DFT results

Task: estimate the r2SCAN+rVV10 result for Pt4Te7 (space group P3m1).
Answer: K_0 42 GPa